Crystal; Case; Method; Remark; Result
polar o-phase (Pca21) HfO₂ (101) film with 8 layers of metal ions and vacuum on both sides; polar axis c, with 3 HCl taken up on each face per 36 Å² cell; LDA on r2SCAN+rVV10 geometries; "not checked against measurements; includes the effect of the field from its faces' net charge; the bare film is only metastable; it may have no barrier to the lower form; only metastable"; binding energy per adsorbed HCl relative to the pristine film (negative for favorable binding) -1.776 eV
polar o-phase (Pca21) ZrO₂ (101) film with 8 layers of metal ions and vacuum on both sides; polar axis c, at -1.5% biaxial strain, with 1 × (OH⁻ added on the positive face and H⁺ added on the negative face) per 36 Å² cell; one-shot HSE06 on r2SCAN+rVV10 orbitals and geometries; "not checked against measurements; the bare film is only metastable"; ΔE_rxn per pair of charges added to the faces (clean-slab reference, H₂O consumed, exothermic if negative) -3.144 eV
polar o-phase (Pca21) Hf₀.₅Zr₀.₅O₂ (101) film with 8 layers of metal ions and vacuum on both sides; polar axis c, Hf and Zr in alternate planes, at +1.5% biaxial strain, with 1 × (OH⁻ added on the positive face and H⁺ added on the negative face) per 38 Å² cell; r2SCAN on r2SCAN+rVV10 geometries; "not checked against measurements; the bare film is only metastable"; ΔE_rxn per pair of charges added to the faces (clean-slab reference, H₂O consumed, exothermic if negative) -2.750 eV